Simulation summary

Calculations on interstitial Ru in Ta3N5 in Cmcm with hybrid DFT (HSE06) (remark: a lower state may be missing; a further charge may be stable; this method missed its lab check) yield a lowest stable charge state of 0.00 e.
With hybrid DFT (HSE06), we obtain for Er on C's site in 4H-SiC in P63mc (on the 2a site with 4 Si neighbours at a mean 1.89 Å) (remark: a further charge may be stable; not checked against measurements) a lowest stable charge state of -1 e.
With DD-RSH-CAM, we obtain for the point defect Cl(i) in monoclinic Al7BN8 in Cm (ordered phase of the alloy) (remark: a lower state may be missing; this method missed its lab check) a lowest stable charge state of -1 e.
Calculations on interstitial Co in ZrO2 in P42/nmc with r²SCAN with HSE06 band edges (remark: a lower state may be missing; a further charge may be stable) yield a lowest stable charge state of -1 e.
Calculations on Ta on Sn's site in α-SnO in P4/nmm with r²SCAN+rVV10 with HSE06 band edges (remark: a further charge may be stable; this method missed its lab check) yield a lowest stable charge state of 0.00 e.
With DD-RSH-CAM, we obtain for the point defect Ge(Al) in CuAu-ordered Ga0.5Al0.5As in P-4m2 (ordered phase of the alloy) (remark: a lower state may be missing; a charge may not be stable; a further charge may be stable; this method missed its lab check) a lowest stable charge state of -1 e.
With hybrid DFT (HSE06), we obtain for Ir on Ga's site in zinc-blende GaAs in F-43m a lowest stable charge state of -1 e.
Calculations on Ge on S's site in 1T-HfS2 in P-3m1 with DD-RSH-CAM (remark: a charge may not be stable; a further charge may be stable) yield a lowest stable charge state of -2 e.
Calculations on the point defect Cr(Y) in monoclinic Al3N4Y in Cm (ordered phase of the alloy) with DD-RSH-CAM (remark: this method missed its lab check) yield a lowest stable charge state of -1 e.
With r²SCAN with HSE06 band edges, we obtain for the point defect Ar(i) in α-N4Si3 (remark: the carriers may be the host's own; a lower state may be missing; a charge may not be stable) a lowest stable charge state of -2 e.
Calculations on the point defect Ti(i) in corundum (Al2O3) with r²SCAN with HSE06 band edges (remark: a lower state may be missing; a further charge may be stable) yield a lowest stable charge state of 0.00 e.
Calculations on the point defect H(N) in orthorhombic CN4Si2 in Aea2 (Wyckoff 8b site, 1-fold coordinated by C, mean neighbour distance 1.21 Å) with DD-RSH-CAM (remark: a further charge may be stable; the carriers may be the host's own; a charge may not be stable) yield a lowest stable charge state of -2 e.
Calculations on interstitial Pd in wurtzite GaN in P63mc with r²SCAN with HSE06 band edges (remark: a lower state may be missing; a further charge may be stable) yield a lowest stable charge state of 0.00 e.
Calculations on the point defect C(Ga) in 3C-GaP with r²SCAN with HSE06 band edges (remark: a charge may not be stable; this method missed its lab check) yield a lowest stable charge state of -2 e.
Calculations on the point defect Ba(Si) in zincblende Ge0.5Si0.5 with r²SCAN with HSE06 band edges (remark: a further charge may be stable; a charge may not be stable) yield a lowest stable charge state of -2 e.
With hybrid DFT (HSE06), we obtain for P on F's site in CaF2 in Fm-3m a lowest stable charge state of -2 e.
With r²SCAN+rVV10 with HSE06 band edges, we obtain for the point defect Er(Mo) in 2H-MoS2 (remark: a charge may not be stable; this method missed its lab check) a lowest stable charge state of -3 e.
Calculations on the point defect W(i) in ferroelectric LiO3Ta in R3c with DD-RSH-CAM (remark: a lower state may be missing; a further charge may be stable; this method missed its lab check) yield a lowest stable charge state of 0.00 e.
With DD-RSH-CAM, we obtain for the point defect Y(W) in 2H-S2W (remark: a charge may not be stable; this method missed its lab check) a lowest stable charge state of -3 e.
Calculations on interstitial N in α-GeSe in Pnma with r²SCAN+rVV10 with HSE06 band edges (remark: a charge may not be stable; a lower state may be missing; a further charge may be stable) yield a lowest stable charge state of -3 e.
Calculations on the point defect Ni(Al) in monoclinic ordered Sc0.125Al0.875N in Cm (alloy with ordered site occupancy, 2a crystallographic site with 4 adjacent nitrogen atoms, 1.91 Å away on average) with r²SCAN with HSE06 band edges (remark: a charge may not be stable; this method missed its lab check) yield a lowest stable charge state of -3 e.
Calculations on the point defect B(Si) in α-quartz O2Si with hybrid DFT (HSE06) (remark: a lower state may be missing; a further charge may be stable; not checked against measurements) yield a lowest stable charge state of -1 e.
Calculations on the point defect Hf(Al) in monoclinic ordered Ga0.125Al0.875N in Cm (chemically ordered alloy, 4b site, 4 N neighbors, mean bond length 1.89 Å) with DD-RSH-CAM (remark: a charge may not be stable; a lower state may be missing; a further charge may be stable; this method missed its lab check) yield a lowest stable charge state of -2 e.
With hybrid DFT (HSE06), we obtain for the point defect Mg(Sc) in C-type O3Sc2 (Wyckoff position 24d, coordinated by 6 O at an average distance of 2.12 Å) (remark: not checked against measurements) a lowest stable charge state of -1 e.